Calculations on monoclinic VTi$_{5}$C$_{2}$ (space group No. 6) with GGA-PBEsol yield a mean distance from the V site to its 2 nearest neighbours of 1.983 Å.